Computed values

crystal  system  functional  remark  electric displacement at the centre of the film [μC cm⁻²]
MFM capacitor at V = 0 (film: Pca21 Hf0.5Zr0.5O2 (001), both electrodes: RuO2 (100) with O termination)  8 cation planes thick, ordered alloy, rutile RuO2 strained to fit the film, abrupt single-domain model, polarization counted from cubic fluorite, with 1/2 O added and 1/2 H added for each outermost cation at its top interface, polarized toward the top interface  r²SCAN+rVV10  not checked against measurements; sensitive to spin  57.8